compound & space group & functional & result \\
\hline
AgZn2Al & #166 & r²SCAN & interband ε2 at 0.5 eV 90; interband ε2 at 0.75 eV 67; interband ε2 at 1 eV 67; interband ε2 at 1.25 eV 46; interband ε2 at 1.5 eV 36; interband ε2 at 2 eV 25 \\
HoInTe2 & #166 & r²SCAN+rVV10 & interband ε2 at 3 eV 24; interband ε2 at 5 eV 12 \\
Sr2PdZnAl6 & #148 & r²SCAN & interband ε2 at 3 eV 16; interband ε2 at 5 eV 4.0 \\
CaRuGa2 & #62 & r²SCAN & interband ε2 at 0.5 eV 53; interband ε2 at 0.75 eV 33; interband ε2 at 1 eV 28; interband ε2 at 1.25 eV 22; interband ε2 at 1.5 eV 14; interband ε2 at 2 eV 15 \\
ZrCoSn & P-62m & r²SCAN & interband ε2 at 3 eV 19; interband ε2 at 5 eV 11 \\
Zr3CoCu2 & #65 & r²SCAN & interband ε2 at 3 eV 12; interband ε2 at 5 eV 9.8 \\
CaCoSn3 & #107 & r²SCAN & interband ε2 at 3 eV 15; interband ε2 at 5 eV 7.5 \\
SrLa3Al2 & #26 & r²SCAN & interband ε2 at 3 eV 9.3; interband ε2 at 5 eV 4.7 \\